Within MACE-MPA-0 (machine-learned potential), Mo4Zr(100) surface in I4/m (3.6 Å thick) is found to have a surface formation energy of 2.4 J/m².